First-principles data

* SiH4* dissociation into SiH3* and H* on the Si-terminated (112) surface of tetragonal WSi2 with 18.5 preadsorbed W atoms per nm², 1.24 nm² surface supercell: rev-vdW-DF2 (remark: this method missed its lab check on clean surfaces' barriers; an adsorbed state may be short-lived; the surface itself rearranges; the layer rearranges into a higher form than its reference, and a lower one may exist; the layer is metastable; only an estimate, as no saddle converged) reverse reaction barrier with respect to separately adsorbed products 1.48 eV
* dissociation of adsorbed H2O into OH* and H* on Rh(211) bearing 1.7 hexafluoroacetylacetonate per nm², 1.78 nm² cell, hfac: hexafluoroacetylacetonate: r2SCAN+rVV10//rev-vdW-DF2 (remark: the same calculation in rev-vdW-DF2 missed its lab check on clean surfaces' barriers; the layer has a lower arrangement that the search missed; counts from the reactant's rearranged layer; the search may have missed a lower arrangement of the layer; the slab's lower magnetic state isn't used) reverse reaction barrier with respect to separately adsorbed products 1.30 eV
* the reaction Si3H8* + I* → SiH3SiH2SiH2* + HI* on Si-terminated TaSi2(10-12) precovered with 6.5 I per nm², 1.53 nm² cell: r2SCAN+rVV10//rev-vdW-DF2 (remark: the same calculation in rev-vdW-DF2 missed its lab check on clean surfaces' barriers; the surface itself rearranges; an adsorbed state may be short-lived; the barrier may be too high, as the path starts above the reactants' lowest state; the layer rearranges into a higher form than its reference, and a lower one may exist; the search may have missed a lower arrangement of the layer; a lower path, on which other bonds change too, may exist) reverse reaction barrier with respect to separately adsorbed products 1.45 eV
* Si2H6* → SiH3SiH2* + H* step on Ni-terminated δ-Ni2Si(100), indexed with b < a < c, at an Cl precoverage of 5.7 nm⁻², 1.05 nm² surface supercell: optB88-vdW//rev-vdW-DF2 (remark: the same calculation in rev-vdW-DF2 missed its lab check on clean surfaces' barriers; the layer rearranges into a higher form than its reference, and a lower one may exist; an adsorbate has partly split; the barrier may be too high, as the path starts above the reactants' lowest state; the saddle has no imaginary mode on a rigid slab) reverse reaction barrier with respect to separately adsorbed products 0.98 eV
* CH3CH2OH* → CH2CH2OH* + H* on Ir(111) precovered with 7.8 CO/nm², 1.03 nm² surface supercell: RPBE//rev-vdW-DF2 (remark: the layer rearranges into a higher form than its reference, and a lower one may exist; the barrier may be too high, as the path starts above the reactants' lowest state) reverse reaction barrier with respect to separately adsorbed products 0.71 eV
* bond cleavage in AlH(CH3)2* yielding Al(CH3)2* and H* on the Al/Ni-terminated (110) facet of NiAl decorated with Ni adatoms at 22.4 nm⁻², 0.94 nm² surface supercell: rev-vdW-DF2 (remark: this method missed its lab check on clean surfaces' barriers; an adsorbed state may be short-lived) reverse reaction barrier with respect to separately adsorbed products 0.36 eV
* SiH4* dissociation into SiH3* and H* on the Si-terminated (112) surface of tetragonal MoSi2 with 16.9 preadsorbed F atoms per nm², 1.24 nm² surface supercell: rev-vdW-DF2 (remark: this method missed its lab check on clean surfaces' barriers; the surface itself rearranges; the layer rearranges into a higher form than its reference, and a lower one may exist; the layer has a lower arrangement that the search missed; may include a further rebuilding of the surface) reverse reaction barrier with respect to separately adsorbed products 1.05 eV
* SiH4* → SiH3* + H* on Mo(110) precovered with 2.7 N(CH3)2/nm², 1.12 nm² surface supercell: RPBE//rev-vdW-DF2 reverse reaction barrier with respect to separately adsorbed products 0.42 eV, transition-state energy relative to the gas-phase reactant -1.80 eV
* dissociation of adsorbed CH3CHCH2 into adsorbed CH2CHCH2 and H on Al(CH3)-precovered Al/Rh-terminated RhAl(110) (5.9 Al(CH3)/nm²), 1.01 nm² surface supercell: RPBE//rev-vdW-DF2 (remark: the surface itself rearranges; an adsorbed state may be short-lived; the layer rearranges into a higher form than its reference, and a lower one may exist) reverse reaction barrier with respect to separately adsorbed products 1.58 eV
* elementary step MoO2* → MoO* + O* on the Si-terminated (110) surface of Mo3Si at a preadsorbed Si coverage of 14.8 nm⁻², 1.35 nm² surface supercell: rev-vdW-DF2 (remark: this method missed its lab check on clean surfaces' barriers; the surface itself rearranges; an adsorbed state may be short-lived; the layer has a lower arrangement that the search missed; the saddle has no imaginary mode on a rigid slab; a lower path, on which other bonds change too, may exist; the barrier may be too low, as DFT didn't follow the whole path) reverse reaction barrier with respect to separately adsorbed products 1.49 eV
* the reaction SiH2I2* → SiH2I* + I* on Si-terminated IrSi(011) (axes b < a < c) precovered with 2.5 CH2CHCH2 per nm², 1.57 nm² cell: r2SCAN+rVV10//rev-vdW-DF2 (remark: the same calculation in rev-vdW-DF2 missed its lab check on clean surfaces' barriers; the saddle is mainly another motion than the bond's breaking) reverse reaction barrier with respect to separately adsorbed products 3.24 eV
* SiH2Cl2* → SiHCl2* + H* on Co/Si-terminated CoSi(100) with 0.6 iPr-dad per nm², 1.56 nm² cell, iPr-dad: 1,4-diisopropyl-1,4-diazabutadiene: r2SCAN+rVV10//rev-vdW-DF2 (remark: the same calculation in rev-vdW-DF2 missed its lab check on clean surfaces' barriers; the slab's lower magnetic state isn't used) reverse reaction barrier with respect to separately adsorbed products 0.59 eV, transition-state energy relative to the gas-phase reactant -1.80 eV
* reaction Al(CH3)3* → Al(CH3)2* + CH3* on Al-terminated θ-CuAl2(001) precovered with 3.8 (Cp) per nm², 1.83 nm² surface supercell: optB88-vdW//rev-vdW-DF2 (remark: the same calculation in rev-vdW-DF2 missed its lab check on clean surfaces' barriers; the surface itself rearranges; an adsorbed state may be short-lived; the barrier may be far too high, as the path may not begin at the reactant's lowest pose; the layer rearranges into a higher form than its reference, and a lower one may exist; the search may have missed a lower arrangement of the layer) reverse reaction barrier with respect to separately adsorbed products 0.57 eV